DFT results

Task: estimate the PBEsol ΔSCF on r²SCAN+rVV10 geometries result for a surface Al atom (bonded to F and 4 O, and to N of the adsorbate; 1.7 Å below the adsorbate-free surface's top heavy atom) beside intact adsorbed pyridine on amorphous Al$_{2}$O$_{3}$ bearing 7.2 fluorine atoms per square nanometer (surface coverage 0.90 nm⁻²) (remark: its lab check passed, but had no case like this; one small patch, and a learned potential made the glass; the surface is metastable, as it has a lower form).
Answer: Al 2p3/2 core-level shift with respect to the substrate line 0.29 eV